Calculated properties

crystal, space group, case, theory, remark, result
GeSi3C3Sn, P3m1, biaxially strained by -1.2% in the (11-20) plane, GGA-PBE, -, "density of states within about 0.2 eV of the Fermi level 0.145 states/eV per atom; energy relative to the unstrained cell 4.209 meV/atom; mean in-plane stress, positive in tension -3.711 GPa"
CaRh2, Fd-3m, at 7.5 GPa, GGA-PBEsol, -, density of states within about 0.2 eV of the Fermi level 1.000 states/eV per atom
Ni4SiGe3, Pm, +3% biaxial strain in the (010) plane, GGA-PBE, -, "density of states within about 0.2 eV of the Fermi level 0.354 states/eV per atom; mean in-plane stress, positive in tension 2.404 GPa"
tin selenide, P42/mmc, -, r2SCAN+rVV10, -, density of states within about 0.2 eV of the Fermi level 0.530 states/eV per atom; mean Fermi velocity 5.669 10⁵ m/s
NbTi3C2Si2, Pmm2, +0.5% biaxial strain in the (010) plane, r2SCAN+rVV10, -, density of states within about 0.2 eV of the Fermi level 0.603 states/eV per atom
InTi, P4/mmm, "uniaxial strain ∥ [100]: +1.5%, transverse dimensions constant", GGA-PBEsol, -, "density of states within about 0.2 eV of the Fermi level 0.800 states/eV per atom; mean Fermi velocity 3.686 10⁵ m/s; energy relative to the unstrained cell 1.601 meV/atom; uniaxial stress, positive in tension 2.815 GPa"
hcp Re, P63/mmc, -, GGA-PBE, -, density of states within about 0.2 eV of the Fermi level 0.870 states/eV per atom; mean Fermi velocity 5.378 10⁵ m/s
B2 CoHf, Pm-3m, -, WC, not the ground state, density of states within about 0.2 eV of the Fermi level 1.064 states/eV per atom; mean Fermi velocity 3.845 10⁵ m/s; spin polarisation near the Fermi level -14.02 %; largest spin moment on one atom 0.490 μB
PtCoB2, I-4m2, +0.5% biaxial strain in the (001) plane, DFT-LDA, -, density of states within about 0.2 eV of the Fermi level 0.270 states/eV per atom
HfMnPTe2, -, 2D slab, GGA-PBE, -, density of states within about 0.2 eV of the Fermi level 0.426 states/eV per atom; largest spin moment on one atom 3.248 μB
Pd3FeMn2, Cmmm, under +5.4% shear between [100] and [001], LAK, -, density of states within about 0.2 eV of the Fermi level 0.456 states/eV per atom; spin polarisation near the Fermi level -49.92 %; largest spin moment on one atom 3.943 μB
WNbS2Se2, P-6m2, -, vdW-DF, -, density of states within about 0.2 eV of the Fermi level 0.495 states/eV per atom
In4PAsSb2, R3m, biaxially strained by +2% in the (0001) plane, GGA-PBE, doubtful, density of states within about 0.2 eV of the Fermi level 0.055 states/eV per atom
antiperovskite SnCo3C, -, biaxially strained by +2.4% in the (001) plane, DFT-LDA, -, density of states within about 0.2 eV of the Fermi level 1.009 states/eV per atom; spin polarisation near the Fermi level 4.11 %; largest spin moment on one atom 0.411 μB
hexagonal nickel(II) telluride, -, -1.5% biaxial (0001) strain at constant perpendicular cell length, DFT-LDA, -, "density of states within about 0.2 eV of the Fermi level 0.582 states/eV per atom; energy relative to the unstrained cell 7.307 meV/atom; mean in-plane stress, positive in tension -4.662 GPa"
Co2CaCO, Fmmm, -, GGA-PBE, -, density of states within about 0.2 eV of the Fermi level 0.483 states/eV per atom
ZrSnTe4, P-4m2, -, DFT-LDA, -, density of states within about 0.2 eV of the Fermi level 0.560 states/eV per atom
MoSi4C5, P3m1, +3% uniaxial strain along [0001], GFN1-xTB (tight binding), -, "density of states within about 0.2 eV of the Fermi level 0.340 states/eV per atom; energy relative to the unstrained cell 10.15 meV/atom; uniaxial stress, positive in tension 7.655 GPa"
NiMo3, P2/m, on the lattice of WMo3, SCAN, -, density of states within about 0.2 eV of the Fermi level 1.020 states/eV per atom; mean Fermi velocity 3.077 10⁵ m/s
GaBAs2, P3m1, keeping the GaBP2 lattice, LDA+SOC, -, density of states within about 0.2 eV of the Fermi level 0.098 states/eV per atom
ReV3, P4/mmm, keeping the Mo3Re lattice, r2SCAN meta-GGA, -, density of states within about 0.2 eV of the Fermi level 1.307 states/eV per atom; mean Fermi velocity 3.266 10⁵ m/s
ordered InTe0.5Se0.5, P4/mmm, at 6 GPa, GGA-PBEsol, "doubtful: the k-mesh, or the interpolation on it, may be too coarse", density of states within about 0.2 eV of the Fermi level 0.476 states/eV per atom; mean Fermi velocity 7.458 10⁵ m/s
Cd2Ni3Co3N2, P4mm, -, GGA-PBEsol, -, density of states within about 0.2 eV of the Fermi level 0.653 states/eV per atom; spin polarisation near the Fermi level -26.06 %; largest spin moment on one atom 1.011 μB; energy relative to the Pmmm order -10.02 meV/atom
ScTe2Sb3Se, R3m, -, r2SCAN+D3(BJ), doubtful, density of states within about 0.2 eV of the Fermi level 0.107 states/eV per atom
IrSn4, Ccce, +0.75% biaxial strain in the (001) plane, GGA-PBE, -, density of states within about 0.2 eV of the Fermi level 0.383 states/eV per atom
NiAs-type vanadium phosphide, P63/mmc, -, SCAN, -, density of states within about 0.2 eV of the Fermi level 0.556 states/eV per atom; mean Fermi velocity 2.669 10⁵ m/s
SnZrHfTe6, P3m1, -, DFT-LDA, -, density of states within about 0.2 eV of the Fermi level 0.318 states/eV per atom
tin carbide, P63/mmc, -, WC, doubtful, density of states within about 0.2 eV of the Fermi level 0.083 states/eV per atom
ordered Si0.5Ge2.5C, P3m1, -, rev-vdW-DF2, -, density of states within about 0.2 eV of the Fermi level 0.293 states/eV per atom
LuIn3, Pm-3m, -3.6% biaxial strain in the (001) plane, DFT-LDA, -, density of states within about 0.2 eV of the Fermi level 0.437 states/eV per atom
ordered PtGe0.5Si0.5, Pmn21, -, GGA-PBE, -, density of states within about 0.2 eV of the Fermi level 0.246 states/eV per atom
SnHg2S2Te, Imm2, -, LAK, -, density of states within about 0.2 eV of the Fermi level 0.293 states/eV per atom